Calculated properties

- Zn2Pt3, (0001) film, ~11 Å slab cut parallel to {111} of the cubic parent structure, with Ni occupying the outermost Pt sites: SCAN+rVV10 work function 4.62 eV